{"compound": "SiI3N(C(CH3)(NCH3))(CH3) adsorbed on Co/Si-terminated CoSi(100)", "method": "optB88-vdW//rev-vdW-DF2", "remark": "the same calculation in rev-vdW-DF2 missed its lab check on binding energies; a lower, chelated state may have been missed; some starts fell apart, so it may be short-lived", "harmonic free energy of adsorption at 10 Pa (200 °C) [eV]": -0.31, "harmonic free energy of adsorption at 10 Pa (300 °C) [eV]": 0.05, "harmonic free energy of adsorption at 10 Pa (400 °C) [eV]": 0.40}
{"compound": "NH2/H-terminated Si(100)-(2×1) (one of each per dimer, all NH2 on the same side of the dimer row)", "system": "band of the Si-H stretch of SiH bonded to three Si (3 modes per cell) at the reacting site before the step N-H* + HfCl4 → N-HfCl3* + HCl, 1.2 nm² supercell", "method": "rev-vdW-DF2", "harmonic wavenumber (intensity-weighted mean) [cm-1]": 2050}
{"compound": "β-Si3N4(0001) with NH2 and NH coverages of 6.0 and 6.0 nm⁻²", "system": "band of the antisymmetric deformation of CH3 bonded to N (4 modes per cell) at the reacting site after the step N-H* + SiMe2(NMe2)2 → N-SiMe2(NMe2)* + HNMe2, 1.5 nm² supercell", "method": "PBEsol", "remark": "not checked against measurements; the product may have lower forms", "infrared intensity (per cell, field normal to the surface) [km/mol]": 27}
{"compound": "Re at the (10-12)[1-210] symmetric tilt grain boundary in hcp Ru", "system": "substituting for Ru 3.4 Å from the boundary plane, one solute atom per 0.69 nm²", "method": "r2SCAN", "remark": "this method missed its lab check", "segregation energy from a substitutional site in bulk Ru (negative if bound) [eV]": -0.02}